{"formula": "tetragonal BrCl2Cs3IRb", "sg": "P4/mmm", "xc": "PET-OMat-S (machine-learned potential)", "volume per atom [Å³ per atom]": 49.1}
{"formula": "NiCu5", "sg": "C2/m", "case": "-1% biaxial strain in the (001) plane", "xc": "EAM (force field)", "strain energy [meV per atom]": 2.198, "average of the two in-plane principal stresses (tension taken as positive) [GPa]": -3.076}